DFT results

We ran CCSD(T)//PBE0-D3(BJ) on the gas-phase reaction SiF3(NHEt) → SiF3(NH2) + C2H4 (remark: not checked against measurements) and found that its ΔrH(298 K) is 61.7 kJ mol⁻¹.
We ran r2SCAN on r2SCAN+rVV10 geometries on a surface O atom (bonded to 3 Hf, and to Zn of the adsorbate; 1.6 Å below the adsorbate-free surface's top heavy atom) beside intact adsorbed ZnEt2 on hydroxylated m-HfO2(-111) with terminal and bridging OH coverages of 2.3 and 2.3 nm⁻² (adsorbate coverage of 0.76 per nm²) and found that its Bader effective charge of oxygen in the ground state is -1.34 e and its net Bader charge of the core-ionized oxygen atom, core-hole charge included is -0.83 e.
We ran r2SCAN+rVV10 on a rutile TiO2/HfO2 (100) superlattice (alternating 2 and 2 cation planes, zero stress, space group Pc, ideal rutile axes) (remark: not checked against measurements; the cell is polar, so this may be a frozen ferroelectric's response; undoped rutile TiO2 comes out much too soft) and found that its ionic polarisation using formal charges is 19.2 μC cm⁻².
When Cu on Si's site at the C core of the basal 90° Shockley partial in SiC [P63mc] (4H polytype, Burgers vector 1/3⟨1-100⟩, line along ⟨11-20⟩, glide plane (0001), core structure: glide set, with the double-period reconstruction, one defect per 12.3 Å of line) is calculated with DFT-r2SCAN (remark: this method missed its lab check in Si), the dislocation binding energy of the defect with charge -1, positive if attractive is 1.62 eV, the dislocation binding energy of the defect with charge 0, positive if attractive is 1.56 eV and the dislocation binding energy of the defect with charge -2, positive if attractive is 1.19 eV.
When gaseous AsMe2 is calculated with ωB97M-V//PBE0-D3(BJ), the spin multiplicity of the lowest-energy spin state is 2.
When a Si atom (bonded to 2 Si at 2.34 to 2.35 Å and 1 Ge at 2.39 Å; 0.0 Å from the defect's centre; 0.7 Å into the Si0.75Ge0.25 from the interface) at a Si dangling bond (backed by two Si and one Ge, a model of the Pb1 centre) (charge -1; 0.7 Å into the Si0.75Ge0.25 from the interface) in a stack of SiO2-capped Si0.75Ge0.25(001) pseudomorphically strained to silicon is calculated with HSE06 ΔSCF (remark: atoms' shifts narrowly missed their lab check; one small model of the interface; the alloy is an ordered stand-in; the frozen core made Si's shifts 12% too large in test molecules), the Si 2p chemical shift relative to the same atom in the absence of the defect is -1.59 eV.
When an O atom (bonded to H and C, and to Ir of the surface) of intact adsorbed CF3COOH on (2×2) phase of fcc-site O on Ir(111) at 1/4 ML coverage (adsorbate coverage of 0.98 per nm²) is calculated with r2SCAN on r2SCAN+rVV10 geometries (remark: at best metastable, as a reacted form is lower; a bond of the surface opens), the Bader effective charge of oxygen in the ground state is -1.02 e, the net Bader charge of the core-ionized oxygen atom, core-hole charge included is -0.74 e and the adsorbate's uptake of Bader electrons in response to core ionisation (overstates the charge transfer) is 0.54.
When the gas-phase reaction In(mmp) → In + mmp (mmp: 1-methoxy-2-methyl-2-propoxo) is calculated with PBE0-D3(BJ), the d_min(In-O) to the leaving ligand in the reactant is 2.062 Å, the largest In-O separation between the centre and the leaving ligand in the reactant is 2.626 Å, the total Wiberg-Mayer bond index to the leaving ligand is 0.92, the Σq_Bader over the atoms of the leaving ligand, reactant state is -0.71 e and the electronic bond dissociation energy without fragment relaxation is 387 kJ mol⁻¹.
We ran DFT-r2SCAN on S substitution for Si at the (011) TB in MnP-type NiSi (solute replacing Si at 2.0 Å from the GB plane, coverage of 1 atom per 0.66 nm²) (remark: not checked against measurements) and found that its E_seg vs. substitutional solute in bulk NiSi (E_seg < 0: segregation favored) is -0.22 eV.
We ran DFT-HSE06 on a single F-for-O substitution in amorphous-phase Ga2O3 (O site, d(Ga–O) = 1.83, 1.93, 1.95 Å in the defect-free cell) (remark: a learned potential made the glass; not checked against measurements; one site in one model) and found that its reaction energy Er for occupying the vacant O site from ½F2 (charge state going from 0 to +1, electron chemical potential at the CBM, negative if downhill) is -4.03 eV and its reaction energy Er for occupying the vacant O site from ½F2 (charge state going from +2 to +1, electron chemical potential at the CBM, negative if downhill) is -5.16 eV.
We ran r2SCAN+rVV10 on polar orthorhombic (Pca21) Hf0.5Zr0.5O2 with Gd on 6.25% of the cation sites and compensating vacancies on 1.56% of the O sites (clamped to the polar phase's (111) plane at 0% biaxial strain, in its own lowest orientation, one quasi-random Hf15Zr15Gd2O63 cell) and found that its Gd effective coordination number is 6.4, its mean bond length of gadolinium atoms is 2.294 Å, its Hf effective coordination number is 6.7, its mean bond length of hafnium atoms is 2.132 Å, its Zr effective coordination number is 6.6 and its mean bond length of zirconium atoms is 2.142 Å.
We ran r2SCAN-D4//ωB97X-D3(BJ) on the gas-phase ion-pair formation e⁻ + Ge(O)H → GeH⁺ + O⁻ + e⁻ (remark: not checked against measurements) and found that its thermochemical onset at 0 K is 11.30 eV.
We ran r2SCAN+rVV10 on polar orthorhombic Hf0.5Zr0.5O2 (space group 29) with cation-site Be at 6.25% and compensating O vacancies on 3.12% of the O sublattice (stress-free, Hf15Zr15Be2O62 SQS supercell, one configuration) and found that its average AIM (Bader) charge of Be is 1.76 e, its average AIM (Bader) charge of Hf is 2.72 e, its average AIM (Bader) charge of Zr is 2.69 e and its average AIM (Bader) charge of O is -1.37 e.
We ran transition-state theory on r2SCAN+rVV10 on benzenethiol adsorbed on bare W(110) (1.13 nm² cell) and found that its Arrhenius Ea for molecular desorption at 250 °C is 3.96 eV, its log10 of the prefactor of molecular desorption in s⁻¹ at 250 °C is 20.1, its log10(k_des/s⁻¹) for molecular desorption at 150 °C is -27.1, its log10(k_des/s⁻¹) for molecular desorption at 250 °C is -18.0, its log10(k_des/s⁻¹) for molecular desorption at 350 °C is -11.9 and its log10(k_des/s⁻¹) for molecular desorption at 450 °C is -7.6.
When substitutional Ag at a lattice site 4.5 Å below the stepped Rh(211) surface is calculated with rev-vdW-DF2 (remark: this method missed its lab check on pure metals), the Ag-for-Rh substitution energy vs. solid silver and rhodium is 1.15 eV.
When the aqueous conversion of [AlF4(H2O)2]⁻ (octahedral, singlet) to [AlF4(H2O)]⁻ (trigonal bipyramidal, singlet) (balanced by liquid water) is calculated with r2SCAN-D4/SMD//B3LYP-D4 with no outer waters (remark: not checked against measurements), the standard Gibbs energy change (ΔG°, 25 °C) is -9.1 kJ mol⁻¹.
When a Zn atom (bonded to 4 O; 2.46 Å from the defect) at an O vacancy (charge +2; the missing O was bonded to 1 In, 1 Ga and 2 Zn; nearest metals In at 2.2 Å, Ga at 2.4 Å, Zn at 2.4 Å, Zn at 2.5 Å and In at 3.6 Å) in amorphous InGaZnO4 cooled from the melt at 270 K/ps is calculated with DFT-r2SCAN (remark: not checked against measurements; a learned potential made the glass; without the cell's charged background, about 0.2 eV higher per unit of positive charge; with the core hole its sign may differ), the initial-state Zn 1s core-level binding energy shift relative to the Zn average in the defect-free film is 0.67 eV and the ΔEB(Zn 1s, initial state) with respect to the same site in the defect-free cell is 0.63 eV.
We ran r2SCAN+rVV10 on isolated palladium atom on a free-standing hexagonal BN monolayer with a divacancy (at the energy maximum along the penetration reaction coordinate) and found that its sheet distortion energy (E_dist) is 1.10 eV.
We ran scalar-relativistic CCSD(T) on an isolated pair of neutral Cr and Sn atoms (lowest electronic state found, relative to the separate atoms) (remark: not checked against measurements) and found that its interaction energy at a separation of 0.3 Å is 7756.7 eV, its interaction energy at a separation of 0.35 Å is 5225.5 eV, its interaction energy at a separation of 0.4 Å is 3656.3 eV, its interaction energy at a separation of 0.45 Å is 2647.7 eV, its interaction energy at a separation of 0.5 Å is 1957.6 eV and its interaction energy at a separation of 0.6 Å is 1061.5 eV.
When W diffusion via vacancies in trigonal diniobium nitride (Nb2N) [#162] (occupying the Nb lattice site, associated with a missing Nb atom) is calculated with PBEsol on r2SCAN geometries (remark: not checked against measurements), the solute–vacancy binding energy (positive = attractive) is 0.22 eV.
We ran LC-ωPBE-D3(BJ)/SMD//B3LYP-D4 with no outer waters on the aqueous conversion of [Ni(H2NSO3)(H2O)5]⁺ (octahedral, triplet, ligand bound by 1 amide N) to [Ni(H2NSO3)(H2O)4]⁺ (octahedral, triplet, ligand bound by 1 amide N and 1 sulfuryl O) (balanced by liquid water; ligand, in any protonation state: sulfamate) (remark: not checked against measurements; a structure keeps a stray imaginary mode) and found that its standard Gibbs energy change (ΔG°, 25 °C) is 15.6 kJ mol⁻¹.
When one Ti atom on free-standing monolayer 1H-WSe2 with two neighbouring Se vacancies in the upper face is calculated with rev-vdW-DF2 on r2SCAN+rVV10 geometries (remark: the same calculation in r2SCAN+rVV10 missed its lab check; the top is a crossing of two electronic states), the transition-state energy for penetration relative to the free atom is -2.05 eV and the saddle-point energy for permeation through the sheet, relative to an adatom on the pristine sheet is -0.30 eV.
When AlCp adsorbed on Al-terminated θ-CuAl2(001) is calculated with optB88-vdW//rev-vdW-DF2 (remark: the same calculation in rev-vdW-DF2 missed its lab check), the formation energy (against AlCp(g)) is -1.28 eV and the formation energy w.r.t. Al(s) + CH4(g) + H2(g) is 5.30 eV.
We ran LC-ωPBE-D3(BJ)/SMD//B3LYP-D4 with no outer waters on [Co(H2O)6]²⁺ + CN⁻ = [Co(CN)(H2O)5]⁺ + H2O (aqueous) (ligand, in any protonation state: cyanide) (remark: the same calculation in ωB97M-V/SMD missed its lab check; the method's mean absolute error on like measurements is 8.8 log units) and found that its common logarithm of the equilibrium binding constant at 25 °C is 12.0.
We ran RPBE//rev-vdW-DF2 on the reaction Ni(dmap)2* + H* → Ni(dmap)* + Hdmap* on Si-terminated NiSi2(111) (Hdmap: 1-dimethylamino-2-propanol, dmap: 1-dimethylamino-2-propoxide) (remark: the path may rise further; only an estimate, as no saddle converged) and found that its activation barrier with respect to the separately adsorbed reactants is 1.45 eV.
We ran r2SCAN on r2SCAN+rVV10 geometries on a surface N atom (bonded to 2 H and Si, and to Al of the adsorbate; donating an H bond to N; level with the adsorbate-free surface's top heavy atom; one of 2 alike) beside the adsorbed product of the step N-H* + AlEt3 → N-AlEt2* + C2H6 on β-Si3N4(0001) (6.0 NH2/nm², 6.0 NH/nm²) (adsorbate coverage of 0.67 per nm²) (remark: the product may have lower forms) and found that its Bader effective charge of nitrogen in the ground state is -1.66 e, its net Bader charge of the core-ionized nitrogen atom, core-hole charge included is -1.46 e and its peak-to-peak variation of the initial-state nitrogen 1s shift among like atoms is 0.32 eV.
When a Zn atom (bonded to 4 O; 3.73 Å from the defect) at an O vacancy holding one H (charge -1; as H on metal; the missing O was bonded to 2 In and 1 Zn; nearest metals Ga at 1.1 Å, Zn at 1.8 Å, Zn at 2.0 Å, In at 3.3 Å and Zn at 3.4 Å) in amorphous In-Ga-Zn-O (In:Ga:Zn = 3:1:1) is calculated with HSE06 on r2SCAN geometries (remark: such values missed their lab check; a learned potential made the glass; it may ionize in a larger cell; metals trap two of the electrons, and in HSE06 such forms are almost never as stable as charge +1), the ⁶⁷Zn NQCC (C_Q) is -18.2 MHz.
We ran transition-state theory on optB88-vdW//r2SCAN+rVV10 on HfCl4 adsorbed on a full inhibitor layer of 3-hexyne (bound by hexyne → C6H9* + ½ H2; 2.7 per nm²), less one molecule per cell, on clean copper (111) surface (simulation cell cross-section 1.48 nm²) (remark: not checked against measurements; with estimated vibrations) and found that its Arrhenius Ea for molecular desorption at 250 °C is 1.07 eV, its log10(k_des/s⁻¹) for molecular desorption at 150 °C is 4.0, its log10(k_des/s⁻¹) for molecular desorption at 250 °C is 6.5 and its log10(k_des/s⁻¹) for molecular desorption at 350 °C is 8.1.
We ran scalar-relativistic MP2 on an isolated system of one neutral yttrium atom and one neutral ruthenium atom (lowest state found, referenced to the free atoms) (remark: not checked against measurements) and found that its interaction energy at a separation of 0.3 Å is 10322.5 eV, its interaction energy at a separation of 0.5 Å is 2507.8 eV, its interaction energy at a separation of 0.6 Å is 1403.1 eV, its interaction energy at a separation of 0.7 Å is 840.4 eV, its interaction energy at a separation of 0.8 Å is 510.2 eV and its interaction energy at a separation of 0.9 Å is 304.8 eV.
We ran ωB97M-V/SMD//B3LYP-D4 on HF attack on SiH(OSiH3)2–OSiH3 (molecular model of hydridosilsesquioxane) in water with cleavage of the Si–O bond (3 additional explicit H₂O, etchant at 1 mol L⁻¹, associative reaction path) (remark: this method missed its lab check; the change with temperature is unreliable) and found that its ΔG‡(80 °C, largest rise from reactants or any earlier minimum) is 71.2 kJ mol⁻¹ and its log10 k (Eyring, per bond, k in s⁻¹, 80 °C, 1 M etchant) is 2.3.
When an O atom (bonded to 3 Ga; 3.25 Å from the defect) at an O vacancy holding one H (charge -1; as H on metal; the missing O was bonded to 2 Ga and 2 Zn; nearest metals Ga at 1.4 Å, Ga at 1.7 Å, Ga at 2.1 Å, Ga at 3.0 Å and Ga at 3.6 Å) in amorphous Ga-Zn oxide (Ga:Zn = 5:1) is calculated with DFT-r2SCAN (remark: such values missed their lab check; a learned potential made the glass; metals trap two of the electrons, and in HSE06 such forms are almost never as stable as charge +1; the sign means little, as η is near 1), the ¹⁷O quadrupolar coupling constant C_Q is -4.25 MHz and the quadrupolar asymmetry is 0.90.
When one Ne atom in Si4O5N2 glass (at the bottleneck of one simulation cell, within a ring of 6 Si, 1 N and 5 O, centered 2.07 Å from the nearest atom of the unperturbed glass, shortest contact Ne···O 2.35 Å) is calculated with rev-vdW-DF2 on r2SCAN+rVV10 geometries (remark: not checked against measurements; a learned potential made the glass), the overall permeation barrier along the optimal minimum-energy path (MEP) through the glass, referenced to the isolated gas species is 0.80 eV and the Ea for diffusion (highest transition state on the easiest route through the glass vs. the most stable site) is 0.90 eV.